Simulation summary

r2SCAN ΔSCF on r2SCAN+rVV10 geometries run on bare a-InGaZnO4, surface Zn atom (bonded to 3 O, and to N of the adsorbate; 1.5 Å below the adsorbate-free surface's top heavy atom) beside intact adsorbed trisilylamine, coverage 0.86 × 10¹⁴ cm⁻² (remark: its lab check passed, but had no case like this; one small patch, and a learned potential made the glass; its calibration, in a metal, may not carry over; at best metastable, as a reacted form is lower) finished: core-level Zn 2p3/2 binding energy (from the vacuum level of the adsorbate-free surface, calibrated to one measured line) = 1027.44 eV
r2SCAN ΔSCF on r2SCAN+rVV10 geometries run on hydroxylated wurtzite ZnO(0001) (5.6 bridging OH/nm²), surface Zn atom (bonded to 3 O, and to S of the adsorbate; 1.1 Å below the adsorbate-free surface's top heavy atom) beside reacted H2S (split into SH (on Zn) and H (on O)), coverage 0.92 × 10¹⁴ cm⁻² (remark: its lab check passed, but had no case like this; the slab has an unscreened polarization field; the slab's own field lowers the top's lines by roughly 0.2 eV against the substrate's; its calibration, in a metal, may not carry over; other products may be lower) finished: core-level Zn 2p3/2 binding energy (from the vacuum level of the adsorbate-free surface, calibrated to one measured line) = 1024.46 eV